a mean-field microkinetic model on r2SCAN+rVV10//rev-vdW-DF2 (worse than guessing on published processes) run on thermal ALD of Ir on Ir(111) using IrCl(CO)3 and O3, doses: 10 Pa for 2 s then 100 Pa for 10 s, with 5 s purges (remark: this model missed its lab check; the model has no sink for the precursor's carbon, so any that stays limits growth; saturation is unsure, as dense layers rebuild the surface; unlimited, CVD-like growth from an endless supply of gas) finished: net Ir growth per cycle (400 °C) = 200 atoms/nm²